At the MS2 level, 2H-silver cobalt oxide shows a calculated smallest direct gap of 1.780 eV.
At the vdW-DF-cx level, cubic strontium fluoride (+0.75% biaxial strain parallel to (110)) shows a calculated smallest direct gap of 7.059 eV.
At the HSE06@PBE level, wurtzite zinc(II) oxide (P = 6 GPa) shows a calculated smallest direct gap of 2.662 eV. Experiment gives ZnO (P63mc) at ambient pressure a band gap of 3.37 eV (300 K).
At the DFT-PBEsol level, GaBP2 (P-4m2) (P = 1.5 GPa) shows a calculated smallest direct gap of 0.597 eV.